formula; case; theory; remark; defect density required to reduce the lattice thermal conductivity by 10% at room temperature [cm⁻³]; defect density required to reduce the lattice thermal conductivity by 50% at room temperature [cm⁻³]
4H-CSi; vanadium-for-silicon substitution, 4H structure, k site of the Si sublattice, defect charge -1, 2 unpaired spins, scattering by free electrons and holes omitted, mean over crystal directions; HSE06 (partly with r2SCAN force constants) + T-matrix and Boltzmann transport; "the same calculation in r2SCAN missed its lab check on dopants that give free carriers; the defect's scattering is probably a little low; leaves out scattering by the defect's spin or reorientation; from a small supercell, whose images affect the defect strongly"; 4.1e+18; 9.7e+19